Simulation summary

Within rev-vdW-DF2//r²SCAN+rVV10, the etch step (*C)3Si(OH) + HBr(g) → (*C)3SiBr + H2O(g) (HBr replacing OH) on 4H-SiC(0001) with one OH bonded to every surface silicon atom (0.98 nm² slab model) (remark: not checked against measurements; on the hexagonally stacked one of this polytype's two terraces) is found to have an adsorption energy before reaction (negative if bound) of -0.28 eV, a reaction energy (from the separated reactants to the separated products) of 0.45 eV, a reaction energy (from the separated reactants to the adsorbed products, before desorption) of 0.00 eV and a desorption energy of the gaseous product of 0.45 eV. Zr(NMe2)4 adsorbed on hydroxylated monoclinic HfO2(-111), with 2.3 terminal OH, 2.3 bridging OH and 2.3 H2O per nm² (molecularly adsorbed at 0.76 per nm²) was studied in HSE06-D3//r²SCAN+rVV10 (remark: not checked against measurements; at best metastable, as a reacted form is lower in r2SCAN+rVV10), where its adsorption energy (negative if bound) equals -1.81 eV. The point defect $\mathrm{Cu_{Mg}}$ in MgO (ground-state structure at each charge state q) was studied in DFT-HSE06 (remark: not checked against measurements), where its relaxation volume (charge 0) equals 0.4 Å³. a free pair of neutral magnesium and tungsten atoms (for the lowest state found, signed by the polarity of the tungsten end) was studied in scalar-relativistic r²SCAN, where its dipole moment (0.25 Å apart) equals 2.13 D, its dipole moment (0.3 Å apart) equals -0.16 D, its dipole moment (0.35 Å apart) equals -0.62 D, its dipole moment (0.4 Å apart) equals -1.23 D, its dipole moment (0.45 Å apart) equals -2.35 D and its dipole moment (0.5 Å apart) equals 2.62 D. The $\mathrm{Mg_{Al}}$-$\mathrm{H_{i}}$ complex in AlN (charge 0, atom: Mg with 4 N at 2.01 to 2.13 Å, part of the defect) was studied in DFT-r2SCAN, where its Bader charge of Mg (ground state) equals 1.62 e. An O atom (bonded to 2 In and 1 Zn; 3.76 Å from the defect) at interstitial H (charge +1; as a hydroxyl; nearest metals In at 2.3 Å, Zn at 2.5 Å, In at 2.6 Å, In at 2.6 Å and In at 2.9 Å) in a-In-Zn-O (cation ratio In:Zn = 1:1) was studied in HSE06 on r²SCAN geometries (remark: such values missed their lab check; a learned potential made the glass; the sign means little, as η is near 1), where its quadrupole coupling C_Q of ¹⁷O equals 4.04 MHz. Within HSE06 on r²SCAN geometries, an O atom (bonded to 1 In and 3 Zn; to 1 In, 1 Ga and 2 Zn without the defect; 2.35 Å from the defect) at an O vacancy (charge +2; the missing O was bonded to 1 In, 1 Ga and 2 Zn; nearest metals Zn at 1.8 Å, In at 2.3 Å, Zn at 2.5 Å, Zn at 3.0 Å and Ga at 3.1 Å) in amorphous indium gallium zinc oxide with an atomic ratio of In:Ga:Zn = 1:1:2 (remark: such values missed their lab check; a learned potential made the glass; includes a lasting rearrangement of the glass) is found to have a quadrupole coupling C_Q of ¹⁷O of -2.88 MHz. the aqueous cleavage of the Ti-N bond of Ti(OH)3-NHTi(OH)3 (a cluster model of the oxidised surface of a nitride of Ti) by water (helped by NH3) (hydrolytic pathway, 1 M etchant, 3 added explicit waters) was studied in ωB97M-V/SMD//B3LYP-D4 (remark: this method missed its lab check; includes the metal's uptake of water; the metal may hold too few waters; forms with a further bridge, which can be much lower, were left out), where its Gibbs energy of the reactant complex relative to the separated reactants (25 °C) equals -36.6 kJ/mol, its Gibbs energy of the transition state relative to the separated reactants (Ti-N breaks, 25 °C) equals -8.4 kJ/mol and its Gibbs energy of the product complex relative to the separated reactants (25 °C) equals -93.1 kJ/mol. Within r²SCAN+rVV10//rev-vdW-DF2, the reaction Ru(dmpd)2* + O* → Ru(CH3C(CH2)CHC(CH2)CH2)(dmpd)* + OH* on Ru(10-15) (dmpd: 2,4-dimethylpentadienyl) (remark: this method puts whole depositions too far uphill) is found to have a reaction energy (each species adsorbed separately) of -1.28 eV. Si(CH$_{3}$)$_{2}$(CHCH$_{2}$)(ads) → Si(CH$_{3}$)$_{2}$(ads) + CH$_{2}$CH(ads) on Al-terminated theta-CuAl$_{2}$(001) was studied in rev-vdW-DF2 (remark: not checked against measurements), where its reaction energy (each species adsorbed separately) equals -0.24 eV. An O atom (bonded to 2 In and 2 Zn; 2.77 Å from the defect) at an O vacancy (charge +2; the missing O was bonded to 3 In and 1 Ga; nearest metals In at 2.3 Å, In at 2.3 Å, Ga at 2.5 Å, In at 2.6 Å and In at 3.4 Å) in amorphous In-Ga-Zn oxide (In:Ga:Zn = 5:1:3) was studied in HSE06 on r²SCAN geometries (remark: such values missed their lab check; a learned potential made the glass; the sign means little, as η is near 1), where its quadrupole coupling C_Q of ¹⁷O equals 2.62 MHz. Within PBE0-D3(BJ)//ωB97X-D3(BJ), the gas-phase dissociation Nb(NEt2)2 → Nb(NEt2) + NEt2 (remark: not checked against measurements) is found to have a bond dissociation energy at 0 K of 3.55 eV. the gas-phase dissociative ionization e⁻ + GeHEt2 → GeEt2 + H⁺ + 2 e⁻ was studied in PBE0-D3(BJ)//ωB97X-D3(BJ) (remark: not checked against measurements), where its thermochemical threshold energy at 0 K equals 15.97 eV. Si$_{2}$Cl$_{6}$ on the siloxane-terminated α-quartz SiO$_{2}$(0001) surface (molecularly adsorbed at 0.70 per nm²) was studied in RPBE-D3//r²SCAN+rVV10 (remark: not checked against measurements), where its adsorption energy (negative if bound) equals -0.44 eV. Within DFT-r2SCAN, the C54 TiSi$_{2}$ (011) twin boundary with Mg substituting for Si (3.53 solutes/nm², a < b < c setting) (remark: the solute's site lies off the boundary plane) is found to have a shortest Mg-Si distance of 2.61 Å, a shortest Mg-Ti distance of 2.72 Å, a Bader charge of the Mg solute of 1.52 e and an expansion normal to the boundary, relative to the clean one of 0.17 Å. gaseous WO2H (name: hydridodioxotungsten) was studied in ωB97M-V//ωB97X-D3(BJ) (remark: a ground state's spin is unsure; spin-contaminated), where its change in the anion's energy on relaxing from the neutral's geometry equals -0.31 eV.